First-principles data

Rb2NaPdF6 [I4/mmm] by DFT (r2SCAN) → mean spins with what they induce (Pd) 1 μB
LaCo₂GeP [I4mm] by DFT (r2SCAN) → mean spins with what they induce (Co) 0.87 μB
AgMn₂Br₆ [P-31m] by DFT (r2SCAN) → mean spins with what they induce (Mn) 4.49 μB
Mg₁₄NiMnO₁₆ [P4/mmm] by DFT (r2SCAN) → mean spins with what they induce (Ni) 1.92 μB, mean spins with what they induce (Mn) 4.95 μB
CoMnO₄ [P2/m] by r2SCAN+U+rVV10 → mean spins with what they induce (Co) 1 μB, mean spins with what they induce (Mn) 3 μB
BiRuO₄ [C2/c] by DFT (r2SCAN) → mean spins with what they induce (Ru) 2.48 μB
SrLaCrO4 [I4mm] by DFT (r2SCAN) → mean spins with what they induce (Cr) 2.92 μB
CrZrF6 [I4/mmm] by r2SCAN+U → mean spins with what they induce (Cr) 4 μB
Ba₃Fe₂AlO₉ [P-3m1] by DFT (r2SCAN) → mean spins with what they induce (Fe) 3.74 μB
KTlOsF₆ [C2] by DFT (r2SCAN) → mean spins with what they induce (Os) 2 μB
Li₂CoW₂O₈ [P-1] by r2SCAN+U → mean spins with what they induce (Co) 3 μB
Mn₃Al₂Si₃O₁₂ garnet by r2SCAN+U → mean spins with what they induce (Mn) 5 μB
BiHfIrO6 [P-31c] by DFT (r2SCAN) → mean spins with what they induce (Ir) 1.98 μB
Na3Cd2RuO6 [C2/m] by DFT (r2SCAN) → mean spins with what they induce (Ru) 2.91 μB
Ni2Ir [Cmcm] by DFT (r2SCAN) → mean spins with what they induce (Ir) 0.41 μB
BiCr₂TiO₈ [Cmmm] by DFT (r2SCAN) → mean spins with what they induce (Cr) 2.5 μB